Calculated properties

* initially bare Si(100), with buckled dimers (p(2×2)), after adding 10.2 Cl per nm², one impact of a neutral 25 eV Ar atom, incident along the normal, on a line that passes 1.95 Å from Cl 1.1 Å below the top and 1.75 Å from Si 4.3 Å below the top, slab at 0 K: PBEsol on r2SCAN geometries (remark: not checked against measurements; a longer run might end differently; one trajectory, not a mean) net energy change of the relaxed slab plus any departed species at rest, relative to the pristine slab and the free projectile 0.78 eV